Calculated properties

bare monoclinic HfO2(-111), ordered monolayer of the carboxylic acid C7HF5O2 (R-COOH → RCOO* + H*, R = pentafluorophenyl, H* on a surface anion), 2.29 molecules per nm², 1 per cell / BEEF-vdW on rev-vdW-DF2 geometries (remark: not checked against measurements) / reaction energy per molecule relative to the uncoated surface and gas-phase molecules (negative = favorable): -2.50 eV
amorphous In-Ga oxide (In:Ga = 1:1), O atom (bonded to 3 Ga at 1.82 to 1.97 Å), defect-free, quenched sample 5 / DFT-r2SCAN (remark: such values missed their lab check; a learned potential made the glass) / nuclear quadrupole coupling constant C_Q of ¹⁷O: 4.68 MHz / quadrupolar asymmetry parameter η_Q: 0.46
the reactant complex of the gas-phase protolysis TaCl5 + CH3SH → Ta(CH3S)Cl4 + HCl, singlet / r2SCAN-D4//ωB97X-D3(BJ) (remark: not checked against measurements) / ΔH_298 with respect to the isolated reactants: -69.8 kJ/mol
amorphous In-Ga-Zn-O (In:Ga:Zn = 10:1:1), O atom (bonded to 4 In; 3.46 Å from the defect) at an O vacancy (charge +2; the missing O was bonded to 2 In and 1 Zn; nearest metals Zn at 1.9 Å, In at 2.2 Å, In at 2.3 Å, In at 3.2 Å and In at 3.5 Å) / DFT-r2SCAN (remark: not checked against measurements; a learned potential made the glass; without the cell's charged background, about 0.2 eV higher per unit of positive charge; with the core hole its sign may differ) / O 1s XPS binding energy shift (initial-state approximation) referenced to the mean of all O sites in the defect-free film: 0.13 eV / initial-state oxygen 1s core-electron binding energy minus that of the same atom without the defect: 0.32 eV